Simulation summary

crystal	symmetry	functional	energy separation to the next band at the valence band maximum [eV]
PbHgO2	R-3m	r²SCAN	2.01